Calculated properties

* MgZn3Se4 in P-43m, vanadium (V, which isn't a vacancy) on Zn's site, an ordered alloy: DD-RSH-CAM (remark: this method missed its lab check on levels) zero-phonon energy for electron capture at a centre of charge +1 1.86 eV, lattice relaxation energy for electron capture by the +1 charge state 0.53 eV, mean phonon energy ħω for electron capture at q = +1 26 meV, lower limit of the Huang-Rhys parameter for electron capture at q = +1 20.4, classical nonradiative multiphonon (NMP) barrier for electron capture in charge state +1 0.83 eV, peak photon energy emitted if electron capture by the +1 charge state is radiative 1.33 eV